formula & symmetry & system & theory & remark & isotropic hf interaction constant a of ⁶⁹Ga [MHz] & Ga-69 dipolar hyperfine constant A_dip (A∥ = A_iso + 2A_dip) [MHz] \\
\hline
wurtzite GaN & P63mc & Fe on Ga's site next to interstitial Be, charge +2, spin 5/2, about Cs symmetry, nucleus: Ga with 4 N at 1.93 to 1.95 Å, 3.21 Å from the atom with the most spin, mean of 2 alike & DD-PBE0 on HSE06 geometries & the isotropic part lacks core polarization & 7.41 & 1.19 \\